DFT results

crystal  case  theory  remark  core-level Zr 3d5/2 binding energy (from the vacuum level of the adsorbate-free surface, calibrated to one measured line) [eV]
clean (1̄11)-oriented monoclinic ZrO₂ surface  surface Zr atom (bonded to 6 O and H; 1.4 Å below the adsorbate-free surface's top heavy atom) beside intact adsorbed SiHMe3, coverage 0.75 per nm²  PBEsol ΔSCF on r²SCAN+rVV10 geometries  its lab check passed, but had no case like this; its calibration, in a metal, may not carry over; at best metastable, as a reacted form is lower; less sure for a transition metal in a compound  186.40